Relaxed structures from a DFT study of an N vacancy near the interface of amorphous Al2O3 on amorphous Si3N4

They can include metastable forms and reference structures, such as a clean host or a free molecule. Learned potentials proposed many of the starting structures, and made any amorphous part.

A periodic cell (Al52N71O78Si54, charge +3), relaxed in r2SCAN:
255
Lattice="11 0 0 0 11 0 0 0 22.616" pbc="T T T"
Si 5.877 1.091 0.181
Si 0.867 6.217 0.178
N 6.634 2.63 0.322
O 0.124 4.745 0.262
N 4.549 4.838 0.27
N 10.774 1.949 0.423
N 0.118 10.251 0.464
O 10.999 7.547 0.625
Si 10.12 8.918 0.743
Al 2.007 9.895 0.72
N 2.327 3.202 0.758
Si 6.013 4.189 0.777
Si 3.223 1.725 1.035
Al 8.879 2.44 0.987
O 8.686 0.653 1.157
Si 3.157 4.606 1.244
N 2.199 6.022 1.2
N 2.02 0.605 1.33
Si 3.299 7.309 1.38
N 6.61 9.591 1.409
Si 0.353 0.684 1.511
N 6.108 0.096 1.72
N 8.828 6.161 1.754
N 2.482 8.68 2.001
Si 7.873 10.642 2.11
N 6.469 4.704 2.338
N 9.325 9.191 2.281
N 4.7 6.997 2.365
N 4.174 1.837 2.492
Si 5.777 8.355 2.602
N 8.884 3.248 2.695
Si 8.175 4.815 2.672
Si 8.727 7.581 2.776
N 3.701 4.46 2.923
Si 4.802 0.291 3.118
Si 5.085 5.436 3.127
N 0.013 0.364 3.157
N 7.106 7.588 3.35
N 4.778 9.518 3.267
Si 3.108 9.25 3.476
Si 3.448 2.93 3.678
Si 9.859 10.229 3.83
N 8.229 10.876 3.776
N 1.741 2.572 3.921
N 2.929 10.972 3.89
Si 1.417 0.909 4.04
N 0.372 5.031 4.133
N 9.577 7.515 4.262
Si 8.896 3.144 4.426
N 8.429 5.142 4.415
N 5.643 0.763 4.501
Si 10.163 5.924 4.706
Si 7.108 6.424 4.679
N 5.622 5.623 4.753
Si 0.741 3.638 4.947
Si 7.221 0.537 5.001
N 2.637 8.794 5.102
N 7.674 2.289 5.263
N 4.04 2.796 5.327
N 10.265 2.824 5.444
Si 2.758 10.492 5.609
N 1.231 0.302 5.66
Si 4.915 1.411 5.881
Si 9.094 7.75 5.959
N 7.42 7.349 6.062
Si 10.889 10.454 6.186
N 10.121 6.495 6.339
N 7.147 10.268 6.266
Si 5.182 5.534 6.419
N 1.488 3.73 6.507
Si 2.893 7.805 6.456
N 3.877 0.263 6.602
Si 3.165 3.441 6.679
N 4.611 7.265 6.673
Si 7.19 2.949 6.808
N 9.683 0.49 6.867
N 3.767 4.964 7.034
Si 6.968 8.677 7.023
N 6.101 1.628 7.134
Si 10.042 2.161 7.121
N 1.8 6.696 7.221
N 6.271 4.394 7.255
N 8.834 8.896 7.384
Si 8.347 10.648 7.429
N 0.42 9.42 7.47
Si 0.152 6.404 7.627
N 8.65 2.891 7.788
N 3.15 8.974 7.772
N 3.519 2.51 8.094
Si 3.545 0.816 8.207
Si 0.869 3.874 8.16
Si 2.906 5.808 8.247
Si 4.505 7.992 8.228
N 0.249 2.311 8.423
N 6.139 8.43 8.546
Si 10.176 8.84 8.508
N 10.702 5.016 8.572
Si 1.798 9.642 8.561
N 2.046 0.298 8.764
Si 6.278 1.088 8.786
N 10.624 7.349 8.938
N 7.609 10.958 8.936
Si 6.051 4.052 9.047
N 2.153 4.553 9.07
N 4.785 0.466 9.358
N 3.782 6.87 9.356
N 6.74 2.523 9.53
Si 8.326 3.252 9.464
Si 3.274 3.391 9.587
N 7.517 4.806 9.58
Si 1.177 1.486 9.664
N 9.87 9.802 9.816
N 4.673 4.28 10.005
Si 10.575 6.053 9.998
N 1.551 9.111 10.178
Si 6.155 8.417 10.299
Si 8.357 10.306 10.379
N 2.326 2.408 10.601
Al 3.02 8.088 10.689
N 9.378 3.078 10.801
O 6.274 6.728 10.823
N 4.657 9.082 10.804
N 0.247 0.78 10.938
Si 7.663 5.737 10.909
O 9.203 6.221 10.94
Si 0.241 9.998 10.877
Si 4.563 10.829 10.941
Al 4.566 5.765 11.073
O 0.746 6.002 11.074
N 7.458 9.035 11.172
Si 9.827 1.583 11.532
N 8.607 0.444 11.58
O 3.219 0.093 11.886
O 3.429 6.882 11.938
N 5.658 0.401 12.124
Al 2.647 1.744 12.299
O 10.842 9.461 12.298
Al 9.22 3.974 12.435
O 7.663 4.964 12.437
O 4.966 5.14 12.806
Al 0.951 5.807 12.775
Al 7.357 0.3 12.86
Al 7.299 8.447 12.974
O 3.978 2.751 13.074
O 9.791 2.293 13.158
O 10.574 4.694 13.237
O 2 4.447 13.347
Al 5.344 1.747 13.428
Al 4.761 10.223 13.428
O 6.147 7.231 13.457
Al 4.28 7.253 13.48
O 1.422 1.705 13.688
O 1.165 7.191 13.722
Al 9.932 9.684 13.685
Al 6.488 5.483 13.825
O 8.864 8.24 13.805
O 7.083 1.771 13.896
Al 0.649 3.37 13.912
Al 3.685 4.388 13.946
O 3.904 8.86 13.915
O 6.612 9.836 13.899
O 8.746 10.891 14.2
O 4.489 0.581 14.5
Al 8.808 1.699 14.808
O 3.82 6.157 14.786
O 0.307 9.857 14.801
Al 1.001 0.53 15.027
Al 0.902 8.2 15.025
O 7.856 5.962 15.088
O 5.952 4.271 15.171
Al 8.823 7.404 15.4
O 8.747 3.416 15.472
Al 7.459 10.252 15.552
O 10.502 1.234 15.697
O 0.551 3.57 15.688
O 3.383 3.667 15.671
O 10.536 7.405 15.967
O 2.321 0.129 16.115
Al 4.239 0.264 16.217
Al 7.468 4.564 16.188
Al 3.114 6.765 16.25
O 2.2 8.281 16.221
O 8.115 8.763 16.334
O 8.161 0.851 16.396
Al 4.943 3.464 16.516
O 6.024 10.653 16.494
Al 10.058 3.586 16.636
O 1.765 5.684 16.624
Al 1.969 3.929 16.694
O 4.9 1.76 16.894
Al 0.176 6.298 17.193
Al 9.909 0.808 17.344
Al 6.635 1.312 17.283
Al 2.31 9.721 17.285
O 6.852 3.184 17.38
O 9.783 5.195 17.358
O 6.816 5.669 17.59
O 3.954 10.131 17.627
O 4.172 6.82 17.658
O 9.586 2.49 17.955
O 4.576 4.151 18.125
O 9.511 10.213 18.115
Al 5.863 6.969 18.241
Al 8.205 8.941 18.195
O 1.498 3.433 18.328
O 6.389 8.607 18.341
O 0.471 0.804 18.368
O 1.296 9.262 18.614
Al 5.441 10.117 18.591
O 6.749 0.404 18.843
Al 6.336 4.306 18.759
O 0.782 6.444 18.834
O 8.962 7.473 18.877
Al 3.659 6.234 19.294
Al 10.964 10.295 19.3
Al 1.484 1.916 19.407
Al 9.196 5.783 19.396
Al 9.216 3.174 19.505
O 7.922 4.487 19.641
O 3.279 1.796 19.702
Al 4.03 3.382 19.682
O 10.345 4.479 19.8
Al 1.103 4.812 19.908
O 5.364 6.193 19.876
Al 1.251 7.832 19.88
O 2.946 4.809 20
O 3.068 7.736 19.978
O 5.719 3.433 20.246
O 7.957 9.457 20.223
O 4.578 10.154 20.166
Al 7.94 0.34 20.26
O 8.163 2.122 20.418
O 9.793 0.264 20.477
O 10.846 8.806 20.471
Al 9.204 8.186 20.645
O 1.416 0.532 20.707
Al 3.351 0.337 20.92
O 1.054 3.151 20.918
O 9.105 6.468 21.131
O 1.116 6.363 21.195
Al 4.096 8.694 21.15
Al 7.249 3.425 21.267
O 5.923 8.098 21.566
Al 10.953 0.542 21.701
O 6.799 0.128 21.758
Al 5.337 6.325 21.833
O 2.878 9.765 21.864
Al 7.076 9.336 21.991
O 6.861 5.262 22.247
N 4.238 1.163 22.385
O 8.788 3.791 22.371
O 8.792 8.747 22.402
O 3.887 7.429 22.461
Si 0.82 3.271 22.561
Al 8.733 5.55 22.583

A periodic cell (Al52N71O78Si54, charge +3), relaxed in r2SCAN:
255
Lattice="11 0 0 0 11 0 0 0 22.616" pbc="T T T"
Si 0.906 6.139 0.137
Si 5.83 1.125 0.197
N 6.64 2.657 0.257
O 0.099 4.708 0.262
N 4.541 4.823 0.301
N 10.716 1.902 0.428
O 0.099 7.48 0.525
N 0.114 10.201 0.479
Al 2.006 9.888 0.747
N 2.278 3.205 0.781
Si 6.017 4.187 0.777
Si 10.224 8.804 0.778
Al 8.789 2.385 0.92
Si 3.157 1.728 1.049
O 8.627 0.567 1.149
N 2.201 5.993 1.208
Si 3.151 4.586 1.275
N 1.954 0.602 1.351
Si 3.275 7.299 1.417
N 7.026 8.999 1.397
Si 0.279 0.628 1.522
N 8.633 6.17 1.574
N 6.05 0.478 1.761
N 2.442 8.663 2.035
Si 7.512 10.721 1.985
Si 8.195 7.763 2.12
N 6.451 4.679 2.374
N 4.675 6.997 2.422
N 9.581 8.802 2.375
N 4.051 1.878 2.523
Si 5.756 8.364 2.567
N 8.865 3.252 2.705
Si 8.164 4.871 2.676
Si 4.874 0.416 3.013
N 3.668 4.477 2.98
N 4.765 9.62 3.078
N 10.855 0.289 3.162
Si 5.079 5.438 3.173
N 7.082 7.648 3.409
Si 3.119 9.325 3.451
Si 9.668 10.029 3.622
N 8.067 10.734 3.636
Si 3.371 2.933 3.701
N 1.665 2.521 3.931
N 2.787 10.982 3.889
Si 1.276 0.85 4.036
N 0.319 4.987 4.185
Si 8.983 2.694 4.318
N 8.486 5.52 4.295
N 5.566 0.704 4.532
Si 7.156 6.567 4.692
N 5.689 5.697 4.79
Si 10.09 5.764 4.823
Si 7.143 0.344 4.974
Si 0.73 3.574 4.95
N 2.764 8.856 5.122
N 7.702 2.095 5.248
N 9.942 9.396 5.19
N 4.039 2.833 5.329
N 10.264 2.717 5.445
Si 2.668 10.56 5.588
N 1.084 0.256 5.663
Si 4.869 1.411 5.887
N 10.179 6.847 6.104
N 7.513 7.48 6.059
Si 9.102 8.184 6.152
N 7.046 10.147 6.313
Si 5.282 5.531 6.437
Si 10.815 10.408 6.351
N 1.522 3.76 6.46
Si 2.992 7.943 6.494
N 3.766 0.332 6.614
Si 3.204 3.529 6.672
Si 7.199 2.866 6.779
N 4.827 7.465 6.754
Si 6.438 8.537 6.875
N 9.578 0.443 6.977
N 3.805 5.09 7.016
N 6.072 1.599 7.142
N 1.876 6.786 7.125
Si 9.991 2.086 7.178
N 6.273 4.329 7.228
Si 0.197 6.565 7.469
Si 8.241 10.505 7.524
N 0.469 9.512 7.643
N 8.883 8.919 7.678
N 8.623 2.896 7.784
N 3.174 9.037 7.869
N 3.529 2.599 8.096
Si 0.832 3.931 8.056
Si 3.521 0.903 8.224
Si 2.877 5.87 8.231
N 10.659 5.115 8.31
N 0.228 2.375 8.409
Si 4.47 8.093 8.449
N 6.134 8.474 8.614
Si 10.24 8.892 8.675
Si 1.825 9.733 8.67
N 2.049 0.392 8.834
Si 6.259 1.087 8.815
N 10.802 7.385 8.905
Si 6.013 4.039 9.04
N 2.094 4.61 8.998
N 7.568 10.965 9.019
N 4.751 0.51 9.372
N 3.713 6.876 9.395
N 6.707 2.532 9.547
Si 8.281 3.268 9.461
Si 3.221 3.47 9.58
N 7.466 4.82 9.555
Si 1.147 1.58 9.682
Si 10.571 6.045 9.868
N 4.638 4.326 9.986
N 9.882 9.747 10.04
Si 6.169 8.459 10.337
N 1.569 9.195 10.284
Si 8.345 10.324 10.445
N 2.271 2.527 10.615
N 4.616 9.095 10.742
N 9.35 3.129 10.79
O 9.178 6.305 10.769
O 6.261 6.761 10.826
Al 2.979 8.113 10.771
N 0.214 0.872 10.936
Si 7.659 5.782 10.857
Si 4.514 10.854 10.949
O 0.669 5.871 11.017
Si 0.274 10.097 10.994
Al 4.566 5.785 11.082
N 7.432 9.071 11.256
Si 9.788 1.636 11.542
N 8.569 0.505 11.606
O 3.158 0.17 11.829
O 3.413 6.874 11.961
N 5.619 0.37 12.156
Al 2.607 1.798 12.291
Al 9.21 4.011 12.434
O 7.692 5.043 12.404
O 10.998 9.716 12.49
Al 0.919 5.806 12.731
O 4.972 5.151 12.803
Al 7.335 0.308 12.885
Al 7.307 8.453 13.023
O 3.963 2.767 13.067
O 9.756 2.337 13.162
O 1.981 4.468 13.346
O 10.552 4.723 13.257
Al 5.31 1.748 13.437
Al 4.283 7.248 13.491
O 6.141 7.242 13.48
Al 4.805 10.22 13.498
O 1.106 7.233 13.633
O 1.397 1.727 13.7
Al 6.496 5.492 13.817
O 8.89 8.256 13.814
Al 9.936 9.719 13.781
O 7.048 1.781 13.911
Al 0.629 3.394 13.928
Al 3.672 4.398 13.945
O 3.886 8.865 13.859
O 6.607 9.835 13.95
O 8.721 10.913 14.224
O 4.472 0.591 14.526
Al 8.783 1.716 14.826
O 3.808 6.157 14.787
Al 0.984 0.536 15.045
Al 0.897 8.178 15.005
O 0.266 9.843 14.958
O 7.86 5.962 15.078
O 5.949 4.282 15.158
Al 8.833 7.398 15.406
O 8.736 3.423 15.491
Al 7.454 10.263 15.592
O 10.481 1.254 15.704
O 0.538 3.58 15.702
O 3.382 3.654 15.657
O 10.545 7.358 15.944
O 2.318 0.139 16.118
Al 4.222 0.276 16.246
Al 7.458 4.569 16.188
O 2.214 8.264 16.18
Al 3.117 6.75 16.263
O 8.116 8.759 16.333
O 8.145 0.855 16.42
Al 4.945 3.457 16.508
O 6.011 10.662 16.509
O 1.771 5.666 16.613
Al 10.049 3.567 16.659
Al 1.974 3.91 16.697
O 4.878 1.761 16.935
Al 0.181 6.275 17.185
Al 6.619 1.309 17.32
Al 2.301 9.703 17.253
Al 9.896 0.794 17.355
O 6.822 3.189 17.367
O 9.77 5.188 17.372
O 6.816 5.674 17.581
O 3.945 10.102 17.616
O 4.169 6.823 17.665
O 9.573 2.471 17.971
O 4.549 4.164 18.1
O 9.507 10.194 18.116
Al 5.859 6.966 18.248
Al 8.209 8.924 18.203
O 1.494 3.404 18.325
O 6.39 8.601 18.345
O 0.463 0.781 18.361
O 1.304 9.232 18.584
Al 5.42 10.098 18.604
Al 6.311 4.318 18.753
O 0.799 6.417 18.814
O 8.991 7.458 18.834
O 6.736 0.37 18.865
Al 9.199 5.745 19.32
Al 3.661 6.192 19.292
Al 10.976 10.268 19.293
Al 1.465 1.884 19.412
Al 9.211 3.133 19.536
Al 4.011 3.342 19.643
O 7.912 4.45 19.618
O 3.256 1.76 19.685
O 10.344 4.444 19.778
Al 1.101 4.772 19.906
O 5.372 6.139 19.856
Al 1.275 7.8 19.852
O 2.948 4.764 19.992
O 3.084 7.698 20
O 5.693 3.394 20.2
O 4.545 10.145 20.164
Al 7.912 0.29 20.304
O 7.973 9.404 20.254
O 8.13 2.076 20.412
O 10.887 8.774 20.447
O 9.78 0.226 20.478
Al 9.256 8.146 20.628
O 1.396 0.487 20.702
Al 3.334 0.326 20.932
O 1.029 3.101 20.925
O 9.104 6.425 21.053
Al 7.21 3.406 21.219
O 1.149 6.26 21.155
Al 4.099 8.686 21.171
O 5.901 8.068 21.513
Al 10.937 0.48 21.708
O 6.763 0.056 21.817
Al 5.314 6.309 21.833
O 2.888 9.761 21.896
Al 7.126 9.226 22.023
O 6.83 5.234 22.199
O 8.792 3.745 22.298
N 4.184 1.199 22.39
O 8.921 8.67 22.384
Al 8.7 5.491 22.47
O 3.896 7.432 22.507
Si 0.776 3.227 22.57

A periodic cell (Al52N71O78Si54, charge +1), relaxed in r2SCAN:
255
Lattice="11 0 0 0 11 0 0 0 22.616" pbc="T T T"
Si 0.888 6.17 0.139
O 0.113 4.72 0.247
Si 5.899 1.103 0.261
N 6.639 2.665 0.26
N 4.536 4.841 0.267
N 10.735 1.919 0.436
N 0.127 10.215 0.447
O 0.052 7.502 0.502
N 2.311 3.208 0.746
Si 10.187 8.855 0.748
Al 1.996 9.9 0.736
Si 6.002 4.189 0.767
Al 8.845 2.409 0.979
Si 3.185 1.721 1.052
O 8.682 0.594 1.201
N 2.2 6.02 1.182
N 1.962 0.618 1.288
Si 3.149 4.604 1.252
Si 3.266 7.327 1.438
N 7.007 8.966 1.451
Si 0.281 0.614 1.565
N 8.636 6.206 1.59
N 6.178 0.466 1.825
N 2.436 8.695 2.038
Si 7.669 10.676 2.102
Si 8.203 7.779 2.205
N 6.419 4.705 2.343
N 9.499 8.944 2.277
N 4.071 1.873 2.529
N 4.637 7.004 2.452
Si 8.135 4.897 2.642
Si 5.743 8.35 2.62
N 8.864 3.324 2.663
N 3.655 4.472 2.943
Si 4.947 0.428 3.02
N 4.753 9.634 3.11
N 10.921 0.252 3.181
Si 5.05 5.434 3.167
N 7.044 7.564 3.45
Si 3.085 9.393 3.462
Si 3.34 2.941 3.695
N 8.151 10.616 3.778
N 2.764 0.045 3.906
N 1.625 2.635 3.929
Si 9.763 9.714 3.93
Si 1.236 0.945 4.059
N 0.308 5.21 4.182
N 8.449 5.303 4.34
Si 8.89 3.138 4.391
N 5.616 0.749 4.533
N 9.621 7.975 4.605
Si 10.117 6.198 4.692
Si 7.13 6.435 4.712
N 5.63 5.617 4.785
Si 0.674 3.768 4.935
Si 7.201 0.394 4.982
N 2.673 8.903 5.129
N 7.664 2.264 5.22
N 3.995 2.825 5.332
N 10.235 2.878 5.441
Si 2.632 10.628 5.59
N 1.106 0.419 5.724
Si 4.879 1.423 5.878
Si 10.773 10.447 6.141
N 7.338 7.266 6.181
Si 8.994 7.772 6.216
N 6.982 10.104 6.286
Si 5.253 5.539 6.443
N 9.967 6.399 6.413
N 1.47 3.834 6.496
Si 2.874 7.944 6.487
N 3.801 0.315 6.61
Si 3.153 3.533 6.668
N 4.736 7.451 6.714
Si 7.189 2.907 6.774
Si 6.369 8.512 6.826
N 9.511 0.46 6.859
N 3.776 5.087 7.019
N 6.092 1.603 7.129
Si 9.98 2.111 7.09
N 1.791 6.774 7.186
N 6.243 4.341 7.266
Si 8.224 10.464 7.431
N 8.915 8.893 7.502
N 0.457 9.53 7.516
Si 0.115 6.422 7.597
N 8.628 2.905 7.777
N 3.143 9.022 7.857
N 3.515 2.59 8.085
Si 0.823 3.896 8.131
Si 3.532 0.892 8.206
Si 2.848 5.857 8.23
N 0.218 2.322 8.389
Si 4.435 8.054 8.385
Si 10.247 8.895 8.543
N 10.685 5.04 8.599
N 6.082 8.46 8.589
Si 1.787 9.733 8.6
N 2.065 0.374 8.827
Si 6.283 1.085 8.787
N 10.715 7.387 8.945
N 2.12 4.59 9.039
N 7.57 10.931 8.955
Si 6.032 4.035 9.052
N 4.766 0.515 9.361
Si 8.314 3.268 9.443
N 3.71 6.867 9.392
N 6.735 2.521 9.546
Si 3.244 3.447 9.582
N 7.49 4.817 9.575
Si 1.146 1.548 9.663
N 9.882 9.79 9.898
N 4.658 4.301 10.012
Si 10.593 6.093 9.991
N 1.553 9.183 10.225
Si 6.152 8.453 10.306
Si 8.352 10.314 10.377
N 2.283 2.49 10.608
Al 2.97 8.116 10.736
N 9.36 3.105 10.795
O 6.26 6.75 10.83
N 4.626 9.1 10.796
N 0.233 0.838 10.948
Si 7.657 5.763 10.887
O 9.196 6.253 10.914
Si 0.243 10.057 10.921
Si 4.535 10.858 10.929
Al 4.554 5.79 11.067
O 0.741 6.032 11.099
N 7.448 9.052 11.201
Si 9.802 1.613 11.528
N 8.589 0.469 11.577
O 3.194 0.142 11.866
O 3.423 6.9 11.958
N 5.64 0.401 12.125
Al 2.622 1.781 12.282
Al 9.218 4.004 12.418
O 7.665 4.996 12.429
O 10.913 9.571 12.38
O 4.962 5.166 12.809
Al 0.945 5.824 12.791
Al 7.346 0.309 12.852
Al 7.311 8.456 12.981
O 3.971 2.77 13.064
O 9.775 2.322 13.159
O 10.565 4.715 13.246
Al 5.328 1.754 13.417
O 1.991 4.464 13.364
Al 4.78 10.231 13.435
O 6.156 7.244 13.474
Al 4.293 7.258 13.488
O 1.415 1.721 13.695
O 1.157 7.217 13.727
Al 9.938 9.708 13.726
Al 6.495 5.493 13.819
O 8.879 8.256 13.815
O 7.068 1.778 13.894
Al 0.633 3.38 13.917
Al 3.684 4.401 13.947
O 3.915 8.869 13.909
O 6.619 9.845 13.899
O 8.742 10.912 14.206
O 4.477 0.594 14.492
Al 8.8 1.713 14.814
O 3.825 6.167 14.794
O 0.292 9.867 14.871
Al 1.004 0.544 15.041
Al 0.899 8.209 15.044
O 7.864 5.97 15.086
O 5.957 4.28 15.157
Al 8.823 7.417 15.415
O 8.749 3.422 15.483
Al 7.471 10.266 15.554
O 10.501 1.252 15.701
O 0.55 3.57 15.692
O 3.392 3.665 15.661
O 10.537 7.402 15.969
O 2.336 0.136 16.113
Al 4.255 0.267 16.214
Al 7.47 4.569 16.185
O 2.213 8.286 16.217
Al 3.111 6.763 16.258
O 8.116 8.779 16.335
O 8.167 0.859 16.408
Al 4.954 3.459 16.51
O 6.029 10.682 16.451
O 1.76 5.677 16.589
Al 10.062 3.571 16.651
Al 1.978 3.923 16.691
O 4.888 1.76 16.91
Al 0.18 6.292 17.189
Al 6.63 1.302 17.296
O 9.783 5.192 17.346
Al 2.332 9.729 17.281
Al 9.919 0.803 17.355
O 6.832 3.186 17.359
O 6.813 5.671 17.574
O 3.981 10.125 17.615
O 4.163 6.819 17.664
O 9.588 2.482 17.97
O 4.562 4.154 18.105
O 9.553 10.2 18.093
Al 5.859 6.967 18.242
Al 8.213 8.955 18.224
O 1.513 3.414 18.319
O 6.378 8.605 18.318
O 0.489 0.802 18.357
O 1.345 9.266 18.616
Al 5.43 10.1 18.636
O 6.738 0.375 18.847
Al 6.323 4.313 18.753
O 0.836 6.437 18.802
O 8.99 7.451 18.81
Al 9.187 5.758 19.338
Al 3.667 6.209 19.302
Al 10.998 10.295 19.311
Al 1.482 1.901 19.426
Al 9.225 3.142 19.541
O 7.924 4.454 19.605
O 3.275 1.78 19.717
Al 4.028 3.358 19.663
O 10.352 4.47 19.76
Al 1.108 4.792 19.915
O 5.379 6.154 19.851
Al 1.285 7.815 19.865
O 2.955 4.778 19.992
O 3.099 7.709 20.013
O 7.998 9.424 20.146
O 5.712 3.406 20.204
O 4.557 10.155 20.18
Al 7.929 0.285 20.308
O 8.131 2.078 20.393
O 10.88 8.775 20.424
O 9.803 0.248 20.48
Al 9.241 8.166 20.608
O 1.404 0.503 20.696
O 1.027 3.119 20.914
Al 3.352 0.335 20.968
O 9.091 6.442 21.055
Al 7.227 3.399 21.239
O 1.143 6.286 21.15
Al 4.112 8.696 21.188
O 5.926 8.085 21.502
Al 10.954 0.515 21.729
O 6.814 0.039 21.836
Al 5.327 6.326 21.85
O 2.877 9.757 21.88
Al 7.115 9.226 22.126
O 6.837 5.243 22.195
O 8.8 3.756 22.286
O 8.895 8.73 22.321
N 4.248 1.156 22.429
Al 8.699 5.509 22.488
O 3.929 7.465 22.534
Si 0.791 3.231 22.576
